DFT results

According to HSE03, ScInN2 (space group No. 166) (+1.6% biaxial strain in the (0001) plane, other dimensions held) has a calculated smallest direct gap of 3.228 eV.

According to PBEsol, La2YLuO6 (space group No. 156) has a lattice constant a of 3.755 Å, a lattice constant c of 11.76 Å, a density of 7.373 g/cm³, a mean distance to the nearest neighbour of 2.281 Å, a shortest distance from Lu to its first shell of neighbours of 2.118 Å and a longest distance from Lu to its first shell of neighbours of 2.200 Å.

As measured, Al (Fm-3m) has a shear modulus of 25 GPa. As measured, Al (fcc, Fm-3m) has a Young's modulus of 70 GPa. According to PET-MAD-S 1.6 (machine-learned potential), hcp Al (space group P63/mmc) has a shear modulus (Hill average) of 30.14 GPa, a Young's modulus (Hill average) of 80.96 GPa, an elastic constant C11 of 148.2 GPa, an elastic constant C12 of 75.07 GPa, an elastic constant C13 of 43.35 GPa and an elastic constant C33 of 155.7 GPa.

According to PBE, Zn2HfGeO6 (space group No. 146) has a formation energy of -2.02 eV/atom.

According to PBE, fcc molybdenum (remark: doubtful: the cell is unstable against strain in DFT) has an elastic constant C11 of 109.2 GPa, an elastic constant C12 of 303.0 GPa and an elastic constant C44 of -5.48 GPa.

At the PBEsol level, rock-salt strontium monotelluride (space group No. 225) (+3% biaxial strain in the (001) plane) shows a hole mass (harmonic mean over directions) of 0.337 m_e, an energy relative to the unstrained cell of 16.73 meV/atom and a mean in-plane stress, positive in tension of 2.314 GPa.

As measured, Ni3Fe (Pm-3m) has a C12 of 148 GPa (298 K), a C44 of 124 GPa (298 K) and an ordered moment of 3 μB (for Fe, ordered alloy, approximate value, neutron scattering). At the PBEsol level, L12 Ni3Fe (space group Pm-3m) shows an elastic constant C12 of 180.3 GPa, an elastic constant C44 of 150.8 GPa and a largest spin moment on one atom of 2.866 μB.

According to PBE+U, K2VOF5 (space group No. 15) has a largest spin moment on one atom of 0.000 μB.

According to r2SCAN+D3(BJ), In4S3Te3 (space group C2/m) (at 3 GPa) has a volume of 25.4 Å³/atom.

At the r2SCAN+D3(BJ) level, SnCdO2 (space group No. 11) shows a mean electron effective mass of 0.40 m_e.

According to SCAN, PdTe2 (palladium ditelluride) (space group No. 164) (at 1.5 GPa) has a density of states within about 0.2 eV of the Fermi level of 0.460 states/eV per atom and a mean Fermi velocity of 7.291 10⁵ m/s.

At the PBE+U level, Ba5Ti4CrO15 (space group No. 65) shows a net magnetic moment of 0.09 μB/atom.

In experiments on unstrained LaCo5 (CaCu5 type, P6/mmm), the saturation moment per atom is 1.18 μB. At the LDA level, CaCu5-type LaCo5 (space group P6/mmm) (+2% biaxial strain in the (0001) plane) shows a net magnetic moment of 1.13 μB/atom.

At the Stillinger-Weber (force field) level, HgZn5STe5 (space group No. 156) shows a bulk modulus of 58 GPa.

At the SevenNet-l3i5 (machine-learned potential) level, ZnGa2S2Se2 (space group C2) shows a volume of 23.4 Å³/atom.

As measured, unstrained AgCl (Fm-3m) has a smallest direct gap of 5.15 eV (single crystal, direct transition at zone centre). At the r2SCAN+D3(BJ) level, rock-salt AgCl (space group Fm-3m) (on the lattice of NaCl) shows a calculated smallest direct gap of 3.525 eV.